First-principles data

GaZnCo₂ (P4/mmm)
functional: r2SCAN + SOC
orbital magnetic moment of cobalt with spins along the b axis: 0.054 Bohr magnetons

Ni₁₄FeV (P4/mmm)
functional: r2SCAN + SOC
V orbital moment for magnetization along the c axis: -0.020 Bohr magnetons
Fe orbital moment for magnetization along the c axis: 0.053 Bohr magnetons
Fe orbital moment for magnetization along the a axis: 0.050 Bohr magnetons